Calculated properties

NiAs-type PtSn (P63/mmc), Mn substituting for Pt, 25% Mn | DFT-LDA | density of states within about 0.4 eV of the Fermi level 0.489 states/eV per atom | spin polarisation near the Fermi level -19.84 % | net spin moment of the cell 2.819 μB | largest spin moment on one atom 2.778 μB
Mo2Ga2C (P63/mmc), Ni substituting for Ga, 1 in 16 | HSE12s | density of states within about 0.4 eV of the Fermi level 0.372 states/eV per atom
AgCu2Al (P4mm, tetragonal), neutral silver vacancy, 32-atom cell | r2SCAN+SOC | density of states within about 0.4 eV of the Fermi level 0.272 states/eV per atom
RuRh2Ga3 (P4/mmm, tetragonal) | GGA-PBEsol | density of states within about 0.4 eV of the Fermi level 0.349 states/eV per atom